First-principles data

Task: estimate the DFT-r2SCAN result for InIr2O6 in P21/m.
Answer: effective mass of holes at an angle of 9° to [10−1] 2.3 m_0, m*h,b 3.9 m_0 and effective mass of holes at an angle of 11° to [101] 4.2 m_0

Q: What does DFT-r2SCAN give for As4 Ca5 P4 in C2/m, no. 12?
A: The effective hole mass along a direction 2° from the a axis is 0.48 m_0, the m*h,b is 0.55 m_0 and the hole effective mass at 2 degrees from the direction perpendicular to the ab plane is 2.6 m_0.

Q: What does DFT-r2SCAN give for Mg1 N2 Zn2 in P-3m1, no. 164?
A: The hole effective mass mh* in the (001) plane is 0.84 m_0 and the hole mass parallel to the c-axis is 3.0 m_0.

Task: estimate the r2SCAN+U result for Cr2 Mn1 O6 Zn1 in R3, no. 146.
Answer: hole effective mass mh* in the (001) plane 9.6 m_0 and hole mass parallel to the c-axis 7.8 m_0

Task: estimate the r2SCAN+rVV10 result for C7H2BrF4NO in P-1, no. 2.
Answer: hole effective mass at 18 degrees from the direction perpendicular to the ab plane 3.4 m_0 and effective hole mass along a direction tilted 7° from the normal to the b–c plane 3.8 m_0

Q: What does DFT-r2SCAN give for La2SeSF2 in P4mm?
A: The hole effective mass mh* in the (001) plane is 1.3 m_0 and the hole mass parallel to the c-axis is 1.3 m_0.

Q: What does r2SCAN+rVV10 give for Ag1 Rb1 Se4 Y2 in Cmcm, no. 63?
A: The a-axis hole effective mass is 0.31 m_0, the hole mass parallel to the c-axis is 1.1 m_0 and the m*h,b is 2.1 m_0.

Task: estimate the DFT-r2SCAN result for K4 O4 Pb1 in P-1, no. 2.
Answer: hole effective mass mh* at 18° from [010] 22 m_0, effective mass of holes at an angle of 13° to [11−1] 23 m_0 and effective mass of holes at an angle of 23° to [1−11] 35 m_0